Task: estimate the HSE result for La2MgSiO6 [R-3, No. 148] (remark: doubtful: it includes the strain energy of another functional's geometry).
Answer: formation energy from the elements -3.27 eV/atom

Task: estimate the GGA-PBEsol result for HgSn2MgTe4 [P2/m, No. 10].
Answer: formation energy from the elements -0.35 eV/atom

Q: What does HSE give for CsCdP [P63/mmc]?
A: The formation energy from the elements is -0.37 eV/atom.

Q: What does GGA-PBEsol give for AgCuZnSiTe3Se [P1]?
A: The formation energy from the elements is -0.17 eV/atom.

Q: What does MACE-MPA-0 (machine-learned potential) give for AuRhSc2 [P4/mmm, No. 123]?
A: The formation energy from the elements is -0.90 eV/atom.

Task: estimate the SevenNet-l3i5 (machine-learned potential) result for MoAu2Cu [P4mm].
Answer: formation energy from the elements 0.19 eV/atom

Q: What does SevenNet-0 (machine-learned potential) give for Ni2Pd5Ag3 [Pm, No. 6]?
A: The formation energy from the elements is 0.04 eV/atom.

Q: What does GGA-PBEsol give for CsLiPtF6 [P312]?
A: The formation energy from the elements is -2.15 eV/atom.

Task: estimate the PET-MAD-S 1.6 (machine-learned potential) result for Mg2Be4S3Se3 [P3m1].
Answer: formation energy from the elements -1.18 eV/atom

Q: What does r2SCAN+D3(BJ) give for SnCaRb2O4 [P2/m, No. 10]?
A: The formation energy from the elements is -2.14 eV/atom.

Task: estimate the HSE result for NiTiZr2 [P4mm, No. 99] (remark: doubtful: it includes the strain energy of another functional's geometry).
Answer: formation energy from the elements -0.12 eV/atom

Task: estimate the WC result for RhLuF6 [R-3, No. 148].
Answer: formation energy from the elements -2.69 eV/atom

Q: What does r²SCAN give for BiInO4 [P2/c, No. 13]?
A: The formation energy from the elements is -1.30 eV/atom.

Q: What does SevenNet-0 (machine-learned potential) give for AgSn4 [Ccce]?
A: The formation energy from the elements is 0.00 eV/atom.

Q: What does r²SCAN give for NbZr3N4 [Pmm2, No. 25]?
A: The formation energy from the elements is -1.73 eV/atom.

Task: estimate the GGA-PBEsol result for MoGeSi [Cmmm, No. 65].
Answer: formation energy from the elements -0.40 eV/atom